Computed values

compound & symmetry & experimental value & functional & result \\
\hline
Ti-Rh compound TiRh & Pmma & TiRh (phase not stated): density 8.31 g/cm³ & r2SCAN & density 8.508 g/cm³; mean distance to the nearest neighbour 2.611 Å; lattice constant a 13.32 Å; lattice constant b 2.962 Å; lattice constant c 4.475 Å; mean distance from the Ti site to its 12 nearest neighbours 2.789 Å \\
Zn$_4$CuLi$_3$Pd$_4$Ba$_4$ & R3m & - & r2SCAN & density 5.701 g/cm³; mean distance to the nearest neighbour 2.717 Å; lattice constant a 8.939 Å; lattice constant c 16.68 Å; mean distance from the Cu site to its 6 nearest neighbours 2.641 Å \\